formula  space group  case  theory  V/N [Å3/atom]
ScIr2Ga  Fm-3m, No. 225  -  HSE06 hybrid DFT  15.0
Cu4CdHgSn2Te8  Amm2, No. 38  at a pressure of 2 GPa  GGA-PBEsol  28.5